DFT results

formula & symmetry & functional & result \\
\hline
GeSc2Se2Te2 & I-4m2 & WC & calculated smallest direct gap 0.357 eV \\
Zn$_{2}$SeTe & R3m & SevenNet-l3i5 (machine-learned potential) & lowest optical phonon at the zone centre (negative if imaginary) 45.72 cm⁻¹ \\
rhombohedral lanthanum oxide fluoride & - & MACE-MPA-0 (machine-learned potential) & energy relative to the P4/nmm structure 5.38 meV/atom \\
Mn$_{3}$Co$_{2}$Ni & P-3m1 & SevenNet-0 (machine-learned potential) & shear modulus (Hill average) 31.11 GPa; Young's modulus (Hill average) 86.10 GPa; elastic constant C11 169.8 GPa; elastic constant C12 104.7 GPa; elastic constant C13 95.15 GPa; elastic constant C33 181.4 GPa \\